{"formula": "wurtzite-type Al0.67Sc0.33N with zinc substituted on 8.33% and silicon on 8.33% of the cation sites", "case": "stress-free, Al24Sc16Si4Zn4N48 SQS supercell, one configuration", "xc": "r2SCAN+rVV10", "longitudinal sound speed along c at open circuit [km/s]": 8.45}
{"formula": "wurtzite-type GaN with calcium substituted on 16.7% and tin on 16.7% of the cation sites", "case": "stress-free, Ga32Ca8Sn8N48 SQS supercell, one configuration", "xc": "r²SCAN", "remark": "not checked against measurements", "longitudinal sound speed along c at open circuit [km/s]": 6.84}
{"formula": "wurtzite AlN with Zn on 12.5% of the cation sites and compensating vacancies on 4.17% of the N sites", "case": "stress-free, one quasi-random Al42Zn6N46 cell", "xc": "DFT-LDA", "longitudinal sound speed along c at open circuit [km/s]": 9.89}
{"formula": "wurtzite GaN with Ca on 25% of the cation sites and Ge on 25% of the cation sites", "case": "stress-free, one quasi-random Ga24Ca12Ge12N48 cell", "xc": "DFT-LDA", "remark": "not checked against measurements", "longitudinal sound speed along c at open circuit [km/s]": 6.98}
{"formula": "wurtzite-type AlN with strontium substituted on 8.33% and titanium on 8.33% of the cation sites", "case": "stress-free, Al40Sr4Ti4N48 SQS supercell, one configuration", "xc": "DFT-LDA", "longitudinal sound speed along c at open circuit [km/s]": 9.31}
{"formula": "wurtzite-type GaN with zinc substituted on 16.7% and silicon on 16.7% of the cation sites", "case": "(0001) growth plane, +2% biaxial strain, disorder represented by a single quasi-random Ga32Zn8Si8N48 supercell", "xc": "r2SCAN+rVV10", "remark": "not checked against measurements", "longitudinal sound speed along c at open circuit [km/s]": 8.09}
{"formula": "wurtzite-type AlN with boron substituted on 16.7% and lutetium on 16.7% of the cation sites", "case": "stress-free, Al32B8Lu8N48 SQS supercell, one configuration", "xc": "r2SCAN+rVV10", "longitudinal sound speed along c at open circuit [km/s]": 7.73}
{"formula": "w-AlN", "case": "(0001) film, equibiaxial strain 0% (tensile positive)", "xc": "GGA-PBEsol", "remark": "not checked against measurements", "longitudinal sound speed along c at open circuit [km/s]": 10.84}
{"formula": "wurtzite-type AlN with beryllium substituted on 25% and titanium on 25% of the cation sites", "case": "stress-free, Al24Be12Ti12N48 SQS supercell, one configuration", "xc": "DFT-LDA", "remark": "linear only in small strains", "longitudinal sound speed along c at open circuit [km/s]": 8.59}
{"formula": "wurtzite-structure GaN with 8.33% of its cation sites occupied by In", "case": "(0001) growth plane, +3% biaxial strain, disorder represented by a single quasi-random Ga44In4N48 supercell", "xc": "r2SCAN+rVV10", "remark": "not checked against measurements", "longitudinal sound speed along c at open circuit [km/s]": 7.50}
{"formula": "wurtzite-type AlN with magnesium substituted on 8.33% and hafnium on 8.33% of the cation sites", "case": "(0001) growth plane, -3% biaxial strain, disorder represented by a single quasi-random Al40Mg4Hf4N48 supercell", "xc": "r2SCAN+rVV10", "remark": "not checked against measurements", "longitudinal sound speed along c at open circuit [km/s]": 9.78}
{"formula": "wurtzite-structure AlN with 33.3% of its cation sites occupied by Gd", "case": "stress-free, Al32Gd16N48 SQS supercell, one configuration", "xc": "DFT-LDA", "longitudinal sound speed along c at open circuit [km/s]": 6.82}
{"formula": "cation-deficient wurtzite Zn0.67Mg0.33O with 4.17% of cation sites vacant to compensate Y on 8.33% of cation sites", "case": "stress-free, Zn26Mg16Y4O48 SQS supercell, one configuration", "xc": "DFT-LDA", "remark": "not checked against measurements", "longitudinal sound speed along c at open circuit [km/s]": 6.41}
{"formula": "wurtzite-structure Al0.67Sc0.33N with 2.08% of its cation sites occupied by In", "case": "stress-free, Al31Sc16InN48 SQS supercell, one configuration", "xc": "HSE", "longitudinal sound speed along c at open circuit [km/s]": 8.68}
{"formula": "wurtzite-type GaN with magnesium substituted on 6.25% and tungsten on 2.08% of the cation sites", "case": "stress-free, Ga44Mg3WN48 SQS supercell, one configuration", "xc": "GGA-PBEsol", "remark": "not checked against measurements", "longitudinal sound speed along c at open circuit [km/s]": 7.63}
{"formula": "wurtzite GaN with Zn on 16.7% of the cation sites and Sn on 16.7% of the cation sites", "case": "stress-free, one quasi-random Ga32Zn8Sn8N48 cell", "xc": "HSE", "remark": "not checked against measurements", "longitudinal sound speed along c at open circuit [km/s]": 7.44}
{"formula": "wurtzite AlN with Lu on 16.7% of the cation sites", "case": "(0001) film at +2% biaxial strain, one quasi-random Al40Lu8N48 cell", "xc": "GGA-PBEsol", "remark": "not checked against measurements", "longitudinal sound speed along c at open circuit [km/s]": 7.68}
{"formula": "wurtzite-type Al0.75Sc0.25N with calcium substituted on 8.33% and titanium on 8.33% of the cation sites", "case": "stress-free, Al28Sc12Ti4Ca4N48 SQS supercell, one configuration", "xc": "r²SCAN", "longitudinal sound speed along c at open circuit [km/s]": 8.56}
{"formula": "wurtzite Al0.67Sc0.33N with Zn on 12.5% of the cation sites and compensating vacancies on 4.17% of the N sites", "case": "stress-free, one quasi-random Al26Sc16Zn6N46 cell", "xc": "r2SCAN+rVV10", "longitudinal sound speed along c at open circuit [km/s]": 7.96}
{"formula": "wurtzite-type GaN with lithium substituted on 8.33% and niobium on 8.33% of the cation sites", "case": "stress-free, Ga40Li4Nb4N48 SQS supercell, one configuration", "xc": "DFT-LDA", "remark": "not checked against measurements", "longitudinal sound speed along c at open circuit [km/s]": 7.08}
{"formula": "wurtzite AlN with La on 8.33% of the cation sites, with the dopants filling whole columns along c", "case": "stress-free, Al44La4N48 cell", "xc": "DFT-LDA", "longitudinal sound speed along c at open circuit [km/s]": 10.14}
{"formula": "wurtzite-type GaN with magnesium substituted on 4.17% and titanium on 4.17% of the cation sites", "case": "stress-free, Ga44Mg2Ti2N48 SQS supercell, one configuration", "xc": "r²SCAN", "remark": "not checked against measurements", "longitudinal sound speed along c at open circuit [km/s]": 8.03}
{"formula": "wurtzite-type AlN with magnesium substituted on 8.33% and titanium on 8.33% of the cation sites", "case": "(0001) growth plane, -3% biaxial strain, disorder represented by a single quasi-random Al40Mg4Ti4N48 supercell", "xc": "GGA-PBEsol", "remark": "not checked against measurements", "longitudinal sound speed along c at open circuit [km/s]": 10.62}
{"formula": "wurtzite ZnO with Be on 8.33% of the cation sites", "case": "(0001) film at 0% biaxial strain, one quasi-random Zn44Be4O48 cell", "xc": "DFT-LDA", "remark": "not checked against measurements", "longitudinal sound speed along c at open circuit [km/s]": 6.77}